Formula; Symmetry; System; Method; Remark; Result
Pt2Al3; P-3m1; free-standing 0.44 nm diameter [0001] nanowire, 5 atoms per repeat, as Al3Pt2, 300 K, current along the wire; PBEsol + non-self-consistent spin-orbit coupling on rescaled r2SCAN geometries; not checked against measurements; "ballistic conductance 1.00 G₀; ballistic conductance per cross-sectional area 0.507 ×10¹⁵ S/m²; ratio to the bulk's ballistic conductance per area 1.66; ratio to the bulk's conductivity (at the same constant relaxation time) 1.96"
Ti2AlN; P63/mmc; Rh on Ti's site; r2SCAN; not checked against measurements; solution energy (against bulk Rh and bulk Ti) 1.97 eV
α-cristobalite SiO2(101) with 4.9 single silanols per nm²; -; "surface O atom (bonded to H and Si, and to Mn of the adsorbate; 0.1 Å above the adsorbate-free surface's top heavy atom) beside the adsorbed product of the step O-H* + MnCp2 → O-Mn(C5H5)* + CpH, coverage 0.61 per nm²"; r2SCAN+rVV10; the product may have lower forms; "bond length O-H 0.96 Å; bond length O-Si 1.65 Å; bond length O-Mn (to the adsorbate) 2.31 Å"
MoBr₄* + H* -> MoBr₃* + HBr* step on the Si-terminated Mo₅Si₃(110) slab; -; -; optB88-vdW//rev-vdW-DF2; "the same calculation in rev-vdW-DF2 missed its lab check; the path's real top is probably higher; only an estimate, as no saddle converged"; activation barrier from the separately adsorbed reactants 2.59 eV
A-type lanthanum oxide; -; defect pair of a substitutional Hf impurity at the La site and a substitutional Sr impurity at the La site, defect charge 0, O site with CN = 4, host d(O–La) = 2.37–2.45 Å; r2SCAN; -; "Bader charge of La (one atom 3.1 Å from the defect's centre) 2.08 e; Bader charge of O (one atom 3.5 Å from the defect's centre) -1.42 e; Bader charge of La (one atom 3.6 Å from the defect's centre) 2.08 e; Bader charge of O (mean over 2 atoms 3.9 Å from the defect's centre) -1.40 e; Bader charge of La (one atom 4.6 Å from the defect's centre) 2.08 e; Bader charge of La (one atom 4.7 Å from the defect's centre) 2.09 e"
a-InGaZnO₄ (cooling rate 270 K/ps); -; "O atom (neighbours Ga at 1.92 Å (which has 4 O), Zn at 2.16 Å (4 O), In at 2.16 Å (6 O), In at 2.23 Å (5 O); 1.53 Å from the defect) at an O vacancy (charge +2; the missing O was bonded to 1 In and 2 Ga; nearest metals Ga at 2.0 Å, In at 2.1 Å, In at 2.8 Å, Ga at 3.0 Å and Ga at 3.1 Å)"; r2SCAN; "such values missed their lab check; a learned potential made the glass"; "quadrupole coupling C_Q of ¹⁷O 1.76 MHz; field-gradient asymmetry η 0.20"
amorphous oxide with a metal composition of In:Ga:Zn = 2:1:1; -; "In atom (bonded to 5 O; 3.02 Å from the defect) at an O vacancy holding one H (charge +1; as H on metal; the missing O was bonded to 1 In and 2 Ga; nearest metals Ga at 1.7 Å, Ga at 2.2 Å, In at 2.3 Å, In at 3.0 Å and Zn at 3.4 Å)"; r2SCAN; "not checked against measurements; a learned potential made the glass; without the cell's charged background, about 0.2 eV higher per unit of positive charge; with the core hole its sign may differ"; "initial-state In 1s binding-energy shift (relative to its element's mean in the defect-free film) 0.34 eV; initial-state In 1s binding-energy shift (relative to the same atom without the defect) -0.06 eV"
W substituting for Rh at the Σ3 (111)[1-10] symmetric tilt grain boundary in CsCl-type RhAl; -; one solute atom per 0.61 nm²; r2SCAN; "not checked against measurements; the fracture surfaces are metastable"; "Rice-Wang change in the work of separation per solute atom (negative if embrittling) (solute left where the cleavage finds it) 0.99 eV; change in the work of separation per area (solute left where the cleavage finds it) 0.26 J/m²; free-surface segregation energy from a substitutional site in bulk RhAl (negative if bound) (solute left where the cleavage finds it) 0.13 eV"
substitutional Ti at the Co site 1.9 Å below the Co/Si-terminated CoSi₂(110) surface; -; structural relaxation displaces titanium from the site; r2SCAN+rVV10 on rescaled rev-vdW-DF2 geometries; "the same calculation in rev-vdW-DF2 missed its lab check on pure metals; metastable, as the impurity lies lower away from the site; reference state: metastable, as the impurity lies lower away from the site"; segregation energy (from the like site 3.8 Å deep, negative if this site is favored) -0.80 eV
2H-MoS2 (P63/mmc) with V on 3.12% of the Mo sites (5.8×10²⁰ cm⁻³); -; bulk layered crystal, periodic array of neutral dopants, at the undoped r2SCAN+rVV10 lattice, no spin-orbit coupling; LAK on r2SCAN+rVV10 geometries; not checked against measurements; dopant scattering potential for holes (rms matrix element times cell volume, between states 0.57 Å⁻¹ apart and 0.48 eV from the band edge) 91 eV Å³
shorted FeCAP made of (001)-oriented Pca21 Hf₀.₅Zr₀.₅O₂ and (100)-oriented, oxygen-terminated IrO₂ electrodes; -; 8 cation planes thick, ordered alloy, rutile IrO2 strained to fit the film, abrupt single-domain model, polarization counted from cubic fluorite, with 1/2 O removed and 1/2 F added for each outermost cation at its top interface; TASK on r2SCAN+rVV10 geometries; "not checked against measurements; an electrode reconstructed; such voltages were far off in lab checks, mostly with the wrong sign"; built-in voltage (top electron barrier minus bottom, at zero displacement field) -0.45 V
bulk GaN (P63mc) in which arsenic occupies 6.25% of the nitrogen positions (impurity density 2.7×10²¹ cm⁻³); -; periodic charge-neutral doping, pristine r2SCAN lattice constants, SOC not included; LAK on r2SCAN geometries; "not checked against measurements; the valence band edge is ill-defined"; "theoretical mean energy of the As p level in the gap (above the valence band edge) 0.52 eV; theoretical bottom of the As p level in the gap (above the valence band edge) -0.08 eV; theoretical top of the As p level in the gap (above the valence band edge) 1.18 eV; filling of the As p level in the gap 100 %; share on As of the As p level in the gap 29 %"